Computed values

the reaction IrCp(CO)2* → Ir(CO)2* + (Cp)* on Ir(211) precovered with 5.5 H per nm² (1.82 nm² cell) was studied in optB88-vdW//rev-vdW-DF2 (remark: the same calculation in rev-vdW-DF2 missed its lab check on clean surfaces' barriers; an adsorbate's ring lies on the surface, and has nearly left its metal; the saddle is mainly another motion than the bond's breaking), where its activation energy from the adsorbed reactant equals 0.13 eV.
the dissociation of adsorbed HCOOH into adsorbed CHOH and O on CH₂CHCH₂-precovered Rh(211) (2.8 CH₂CHCH₂ per nm²) (1.07 nm² cell) was studied in r2SCAN+rVV10//rev-vdW-DF2 (remark: the same calculation in rev-vdW-DF2 missed its lab check on clean surfaces' barriers; the barrier may be too high, as the path starts above the reactants' lowest state; the layer rearranges into a higher form than its reference, and a lower one may exist; the slab's lower magnetic state isn't used), where its activation energy from the adsorbed reactant equals 1.04 eV, its apparent activation energy relative to the gas-phase reactant equals 0.25 eV and its ΔEa,app (covered − clean), with gas-phase reference states equals 0.51 eV.